GFN1-xTB (tight binding) predicts that SnIr7 [Fm-3m] has a lowest optical phonon frequency at Γ (imaginary shown as negative) of 83.64 cm^-1.